We ran r2SCAN on the 193Ir Mössbauer spectrum of CoIrPt14 [Amm2] and found that its Ir quadrupole splitting is 0.43 mm/s, its EFG tensor eigenvalue V_zz for Ir is 2.52 ×10²¹ V/m² and its Ir-site field-gradient asymmetry parameter is 0.81.

When the 197Au nuclear gamma resonance (NGR) spectrum of MgAuSe2O6 [C2/m] is calculated with r2SCAN, the Au quadrupole splitting is 2.41 mm/s, the EFG tensor eigenvalue V_zz for Au is 22.5 ×10²¹ V/m² and the Au-site field-gradient asymmetry parameter is 0.25.